PBEsol+DMFT predicts that MoFe2InN [P4/mmm] has a calculated E<sub>g</sub> of 0.00 eV.
r²SCAN gives Al<sub>2</sub>SbAs [P-4m2, #115] ((4,4) superlattice) a formation energy of -0.42 eV atom⁻¹.
AM05 gives Cu<sub>3</sub>Rh [Immm, #71] a near-Fermi-level density of states (DOS, window half-width ≈ 0.4 eV) of 0.866 states/eV per atom.
rVV10 gives AuGaSSe [Cm] a formation energy of -0.22 eV atom⁻¹.
r2SCANh predicts that Lu<sub>2</sub>Sc<sub>2</sub>S<sub>4</sub>BrCl<sub>3</sub> [Fmm2, #42] (remark: doubtful: it includes the strain energy of another functional's geometry) has an alloy formation enthalpy from the Pmm2 parent compounds LuScS<sub>2</sub>Br<sub>2</sub> and LuScS<sub>2</sub>Cl<sub>2</sub> of 2.411 meV per atom.
HLE17 predicts that PbSi<sub>3</sub>Ge<sub>4</sub> [Pm, #6] has a near-Fermi-level density of states (DOS, window half-width ≈ 0.2 eV) of 0.008 states/eV per atom.
r²SCAN predicts that Sc<sub>2</sub>MoAl<sub>3</sub> [R-3m, #166] has a near-Fermi-level density of states (DOS, window half-width ≈ 0.2 eV) of 0.721 states/eV per atom, a direction-averaged Drude plasma frequency of 3.763 eV, an ab-plane unscreened plasma frequency of 3.781 eV, an intraband plasma energy for polarisation parallel to the c axis of 3.727 eV, an orientationally averaged ρλ figure of merit of 13.84 10⁻¹⁶ Ω m² and an ab-plane ρ × λ of 13.28 10⁻¹⁶ Ω m².
HSE06 gives TaNb<sub>2</sub>Ru<sub>3</sub>Ni<sub>3</sub>Cu<sub>3</sub> [P-1, #2] a calculated E<sub>g</sub> of 0.00 eV.
MS1 gives Li2MgCl2Br2 [Cmmm] a formation energy of -1.80 eV atom⁻¹.
r²SCAN gives Al<sub>3</sub>GaS<sub>2</sub>Se<sub>4</sub> [Cm, #8] a harmonic mean of the directional hole effective masses of 0.507 m_e, a maximum phonon frequency at Γ (simulation cell) of 493.6 cm^-1 and an alloy formation enthalpy from the I41md parent compounds Ga<sub>2</sub>SSe<sub>2</sub> and Al<sub>2</sub>SSe<sub>2</sub> of 1.710 meV per atom.
PBEsol gives BaPbHf<sub>2</sub>O<sub>6</sub> [Cm, #8] a maximum phonon frequency at Γ (simulation cell) of 620.6 cm^-1.
r²SCAN gives HfSnO<sub>4</sub> [Cmmm, #65] (at p = 2.5 GPa) a volume of 12.2 Å³/atom.
HSE06 predicts that La<sub>4</sub>SnSeS<sub>2</sub> [I-4m2, #119] has a volume of 28.6 Å³/atom.
r²SCAN predicts that Sr<sub>2</sub>Sc<sub>2</sub>Si<sub>2</sub>PN<sub>5</sub> [P1, #1] has an electron band mass of 1.94 m_e.
WC gives SrRuZnH<sub>6</sub> [R3m, #160] a calculated E<sub>g</sub> of 2.18 eV.
HSEsol predicts that Hf<sub>2</sub>SnPtS<sub>8</sub> [P3m1, #156] has a calculated E<sub>g</sub> of 1.44 eV.
HSE06 predicts that LuCuSi [P6<sub>3</sub>mc, #186] ((0001)-plane biaxial strain: +3%) has a minimum optical phonon frequency ω<sub>min</sub> at the Γ point (imaginary modes negative) of 95.13 cm^-1.
r²SCAN gives LaMo<sub>5</sub> [P4/mmm, #123] a volume of 18.2 Å³/atom.
PBEsol gives open-framework Si (Si24) [Cmcm] (-1.6% uniaxial strain along [010]) (remark: without LO-TO splitting) a highest Γ-point phonon frequency of 541 cm^-1. When unstrained Si (Fd-3m) is measured, the highest zone-centre phonon is 520 cm⁻¹ (Raman scattering).
Stillinger-Weber (force field) gives Cd<sub>4</sub>HgSe<sub>2</sub>Te<sub>3</sub> [Imm2, #44] a minimum optical phonon frequency ω<sub>min</sub> at the Γ point (imaginary modes negative) of 39.00 cm^-1.
PBEsol gives LiC<sub>2</sub>O<sub>2</sub> [C2/m, #12] ((010)-plane biaxial strain: +2%) a volume of 11.4 Å³/atom.
MACE-MPA-0 (machine-learned potential) predicts that MgLi<sub>2</sub>SiTe<sub>4</sub> [I-42m, #121] (uniaxially strained by +1% along [100]) has an E(ε) − E(0) of 0.206 meV per atom and a uniaxial stress (+ tensile, − compressive) of 0.219 GPa.
r²SCAN predicts that InAl<sub>2</sub>BN<sub>4</sub> [P-42m, #111] (at p = 7.5 GPa) (remark: without LO-TO splitting) has a highest Γ-point phonon frequency of 787 cm^-1.
r²SCAN predicts that Ni<sub>2</sub>Ge [P6<sub>3</sub>/mmc, #194] ((0001)-plane biaxial strain: -2%) has a minimum optical phonon frequency ω<sub>min</sub> at the Γ point (imaginary modes negative) of 93.57 cm^-1.